Computed values

At the PET-OMAD-S (machine-learned potential) level, cubic AgNb₃ [Fm3̄m, #225] shows a bulk modulus of 167 GPa.

At the SevenNet-l3i5 (machine-learned potential) level, hexagonal Ge₂Mo₃SiTi₃ [P6̄2m, #189] shows a bulk modulus of 197 GPa.

At the DFT-r2SCAN level, monoclinic Ag₄CO₆Si [Pm, #6] shows a bulk modulus of 88 GPa.

At the EAM (force field) level, tetragonal Co₄Ni₄Ti [I4/mmm, #139] shows a bulk modulus of 165 GPa.

At the DFT-PBEsol level, CaPd12Sn3 [P4/mmm] shows a bulk modulus of 158 GPa.

At the DFT-PBEsol level, tetragonal MnW₄ [I4/m, #87] shows a bulk modulus of 292 GPa.

At the MACE-MPA-0 (machine-learned potential) level, orthorhombic AlMo₅PtTi [Pmm2, #25] shows a bulk modulus of 232 GPa.

According to DFT-PBEsol, In2Ga3As3Sb2 [Imm2] has a bulk modulus of 55 GPa.